Formula; Space group; System; Functional; Remark; Result
orthorhombic Al8Cu4Yb; Immm, No. 71; neutral antisite copper on the aluminum sublattice (Cu_Al) (14-fold site), pure-element reservoirs, 26-atom supercell; PBEsol; doubtful: it relaxed to a cell whose proportions differ from the given one's by over 8%; defect formation energy -0.11 eV
RbPbAs; P63mc; neutral Rb vacancy, 24-atom cell, from the pure elements; vdW-DF3-opt1; -; defect formation energy 1.96 eV
TaW3SSe7; Cm; neutral Se vacancy (site 3 of 7), 24-atom cell, from the pure elements; r2SCAN+D3(BJ); -; defect formation energy 2.64 eV
tetragonal MgNaSb; P4/nmm, No. 129; tellurium-for-antimony substitution (Te_Sb), sublattice concentration 1/16; LDA; doubtful: it includes the strain energy of another functional's geometry; ΔE_sub -0.16 eV